{"compound": "Ag3TaTe4", "space_group": "P-43m, cubic", "method": "r2SCAN+rVV10", "energy above hull [meV/atom]": 0.0, "cohesive energy [eV/atom]": 3.70, "density [g/cm³]": 6.57, "formation energy with spin-orbit coupling [eV/atom]": -0.209}